First-principles data

Crystal & Symmetry & Method & Result \\
\hline
Nb7V & I4/mmm & r2SCAN meta-GGA & occupation n_4d per Nb atom 4.3; occupied Nb 4d band centre relative to E_F -1.71 eV; occupation n_3d per V atom 3.8; occupied V 3d band centre relative to E_F -1.38 eV \\
TiNb₁₄Al & P4/mmm & r2SCAN meta-GGA & occupation n_3d per Ti atom 2.7; occupied Ti 3d band centre relative to E_F -1.20 eV; occupation n_4d per Nb atom 4.3; occupied Nb 4d band centre relative to E_F -1.72 eV; occupation n_3p per Al atom 2.3; occupied Al 3p band centre relative to E_F -2.56 eV \\
Ba₂In₃Ga₄Al & P4̄m2 & r2SCAN meta-GGA & occupation n_5p per Ba atom 5.9; occupied Ba 5p band centre relative to E_F -13.99 eV; occupation n_5s per In atom 1.1; occupied In 5s band centre relative to E_F -6.02 eV; occupation n_5p per In atom 2.2; occupied In 5p band centre relative to E_F -3.27 eV \\
La₂YAu₂Zn₂Si₄ & Immm & r2SCAN meta-GGA & occupation n_5d per La atom 2.5; occupied La 5d band centre relative to E_F -2.42 eV; occupation n_4f per La atom 0.2; occupied La 4f band centre relative to E_F -2.04 eV; occupation n_4d per Y atom 2.1; occupied Y 4d band centre relative to E_F -2.13 eV \\
Yb₇Al₅Ge₈ & C2/m & r2SCAN meta-GGA & occupation n_5d per Yb atom 1.9; occupied Yb 5d band centre relative to E_F -3.69 eV; occupation n_4f per Yb atom 13.7; occupied Yb 4f band centre relative to E_F -0.29 eV; occupation n_3p per Al atom 1.9; occupied Al 3p band centre relative to E_F -4.04 eV \\
KTlGe2O6 & C2/c & r2SCAN meta-GGA & occupation n_3p per K atom 6.0; K 3p-band center vs. VBM (occupied states) -10.71 eV; occupation n_6s per Tl atom 0.7; Tl 6s-band center vs. VBM (occupied states) -5.31 eV; occupation n_6p per Tl atom 0.7; Tl 6p-band center vs. VBM (occupied states) -2.99 eV \\
TlZnInF₆ & Imma & r2SCAN meta-GGA & occupation n_5s per In atom 0.4; In 5s-band center vs. VBM (occupied states) -5.60 eV; occupation n_5p per In atom 0.5; In 5p-band center vs. VBM (occupied states) -3.88 eV; occupation n_2p per F atom 5.6; F 2p-band center vs. VBM (occupied states) -2.89 eV \\
PbFeCr₂F₈ & P1̄ & r2SCAN+U & occupation n_3d per Cr atom 4.3; Cr 3d-band center vs. VBM (occupied states) -1.27 eV; occupation n_2p per F atom 5.7; F 2p-band center vs. VBM (occupied states) -5.47 eV \\
CePaN₂ & R3̄m & r2SCAN meta-GGA & occupation n_5d per Ce atom 1.8; occupied Ce 5d band centre relative to E_F -2.38 eV; occupation n_4f per Ce atom 1.0; occupied Ce 4f band centre relative to E_F -0.68 eV; occupation n_6d per Pa atom 2.0; occupied Pa 6d band centre relative to E_F -3.60 eV \\
LaMgAg₂ & Amm2 & r2SCAN meta-GGA & occupation n_5d per La atom 2.5; occupied La 5d band centre relative to E_F -1.90 eV; occupation n_4f per La atom 0.2; occupied La 4f band centre relative to E_F -1.93 eV; occupation n_4d per Ag atom 9.8; occupied Ag 4d band centre relative to E_F -5.27 eV \\
CdSb₂F₈ & C2/m & r2SCAN+rVV10 & occupation n_2p per F atom 5.6; F 2p-band center vs. VBM (occupied states) -3.41 eV \\
SrMn(PO₄)₂ & P1̄ & r2SCAN+U & occupation n_3d per Mn atom 4.8; Mn 3d-band center vs. VBM (occupied states) -4.59 eV; occupation n_3p per P atom 1.0; P 3p-band center vs. VBM (occupied states) -5.38 eV; occupation n_2p per O atom 5.0; O 2p-band center vs. VBM (occupied states) -3.28 eV \\
ordered Rb₀.₂₅K₀.₇₅Br & Cmmm & r2SCAN+rVV10 & occupation n_4p per Rb atom 6.0; Rb 4p-band center vs. VBM (occupied states) -8.65 eV; occupation n_3p per K atom 6.0; K 3p-band center vs. VBM (occupied states) -11.46 eV; occupation n_4p per Br atom 5.8; Br 4p-band center vs. VBM (occupied states) -0.47 eV \\
Ba2Cu2As3 & Cmcm & r2SCAN+rVV10 & occupation n_4p per As atom 4.3; occupied As 4p band centre relative to E_F -2.60 eV \\
C₁₇H₁₀Br₂O₄S & P1̄ & r2SCAN+rVV10 & occupation n_3p per S atom 1.7; S 3p-band center vs. VBM (occupied states) -7.00 eV; occupation n_4p per Br atom 5.0; Br 4p-band center vs. VBM (occupied states) -2.19 eV \\
FrPt₂Se₃ & R3̄m & r2SCAN+rVV10 & occupation n_5d per Pt atom 8.7; Pt 5d-band center vs. VBM (occupied states) -2.48 eV; occupation n_4p per Se atom 4.5; Se 4p-band center vs. VBM (occupied states) -2.96 eV \\